Computed values

[r2SCAN+U] tetragonal MoNbSnO6 (P4_2nm, tetragonal): me* in the ab plane = 2.5 m₀, electron effective mass along the c axis = 2.1 m₀
[DFT-r2SCAN] rhombohedral ZrLi8O6 (R-3, rhombohedral): me* in the ab plane = 2.3 m₀, electron effective mass along the c axis = 11 m₀